First-principles data

PBE0-D3(BJ)//ωB97X-D3(BJ) gives the gas-phase dissociative ionization e⁻ + InMeI2 → InMeI + I⁺ + 2 e⁻ (remark: not checked against measurements) a thermodynamic threshold energy at 0 K of 13.19 eV.
r2SCAN-D4//ωB97X-D3(BJ) gives the gas-phase dissociative electron attachment e⁻ + BiPh2 → BiPh⁻ + Ph (remark: not checked against measurements) a thermodynamic threshold energy at 0 K of 0.79 eV.
CCSD(T)//ωB97X-D3(BJ) gives the gas-phase ion-pair formation e⁻ + WOCl3 → WOCl2⁺ + Cl⁻ + e⁻ (remark: not checked against measurements; some of this molecule's thresholds have a large triples correction) a thermodynamic threshold energy at 0 K of 8.88 eV.
B2GP-PLYP-D3(BJ)//ωB97X-D3(BJ) predicts that electron-impact cracking of SiOFBr gas to SiOBr⁺ + F + 2e⁻ (remark: not checked against measurements) has a thermodynamic threshold energy at 0 K of 15.00 eV.
ωB97M-V//ωB97X-D3(BJ) predicts that the gas-phase ion-pair formation e⁻ + NbF5(AsH3) → NbF4(AsH3)⁺ + F⁻ + e⁻ (remark: not checked against measurements) has a thermodynamic threshold energy at 0 K of 9.35 eV.
CCSD(T)//ωB97X-D3(BJ) gives the SnH(NH₂)⁺ + NH₂⁻ channel in the electron-impact ion-pair dissociation of gas-phase SnH(NH₂)₂ (remark: not checked against measurements) a thermodynamic threshold energy at 0 K of 9.37 eV.
PBE0-D3(BJ)//ωB97X-D3(BJ) predicts that the gas-phase ion-pair formation e⁻ + n-C4H10 → nPr⁺ (rearranged) + CH3⁻ + e⁻ (parent molecule: butane) (remark: not checked against measurements) has a thermodynamic threshold energy at 0 K of 10.94 eV.
B2GP-PLYP-D3(BJ)//ωB97X-D3(BJ) predicts that fragmentation of a free ClO molecule into the O⁻ anion and atomic chlorine upon electron capture (remark: not checked against measurements) has a thermodynamic threshold energy at 0 K of 1.14 eV.
ωB97M-V//ωB97X-D3(BJ) predicts that the gas-phase dissociative electron attachment e⁻ + TeH(NHMe) → TeH⁻ + NHMe (remark: not checked against measurements) has a thermodynamic threshold energy at 0 K of -0.13 eV.
ωB97M-V//ωB97X-D3(BJ) predicts that SiH₃⁻ formation from Ge(SiH₃)₂ by gas-phase DEA with loss of neutral Ge(SiH₃) (remark: not checked against measurements) has a thermodynamic threshold energy at 0 K of 1.05 eV.
CCSD(T)//ωB97X-D3(BJ) predicts that dissociative electron capture by gaseous PtOF to give PtO + F⁻ (remark: not checked against measurements; a ground state's spin is unsure) has a thermodynamic threshold energy at 0 K of 0.42 eV.
CCSD(T)//ωB97X-D3(BJ) predicts that gas-phase CuF⁺ production via e⁻ + CuF(OH) → CuF⁺ + OH + 2e⁻ (remark: not checked against measurements) has a thermodynamic threshold energy at 0 K of 13.34 eV.
ωB97M-V//ωB97X-D3(BJ) gives dissociative electron capture by gaseous POCl₃ to give POCl₂ + Cl⁻ (remark: not checked against measurements) a thermodynamic threshold energy at 0 K of 0.12 eV.
CCSD(T)//ωB97X-D3(BJ) predicts that dissociative electron capture by gaseous CH₂(SiH₃)₂ to give SiH₃CH₂SiH₂ + H⁻ (parent molecule: 1,3-disilapropane) (remark: not checked against measurements) has a thermodynamic threshold energy at 0 K of 3.18 eV.
r2SCAN-D4//ωB97X-D3(BJ) predicts that dissociative electron capture by gaseous HNC to give CN + H⁻ (parent molecule: hydrogen isocyanide) (remark: not checked against measurements) has a thermodynamic threshold energy at 0 K of 4.01 eV.
r2SCAN-D4//ωB97X-D3(BJ) gives the gas-phase dissociative electron attachment e⁻ + MoF4 → MoF3 + F⁻ (remark: not checked against measurements) a thermodynamic threshold energy at 0 K of 1.42 eV.